crystal & space group & theory & result & experiment \\
\hline
pyrolusite (MnO2) & - & r2SCAN & density ρ 5.25 g/cm³; cohesive energy (E_coh) 4.98 eV per atom & density 5.03 g/cm³ (pyrolusite, 298 K), cohesive energy 4.4716 eV per atom (tetragonal, 0 K) \\
rhombohedral B2 Mg1 O6 Si1 & R-3 & AFQMC on cohesion (against r2SCAN) & auxiliary-field quantum Monte Carlo correction to the cohesive energy -0.03 eV per atom & - \\
monoclinic In1 Si2 Sr1 Ti1 & P21/m & r2SCAN & magnetization M 0.0 μB/atom & - \\
orthorhombic In1 S1 & Pnnm & r2SCAN & energy release (−ΔE) on reactive uptake of O2 5.67 eV per molecule; gravimetric O2 uptake in the first step 5.4 % & - \\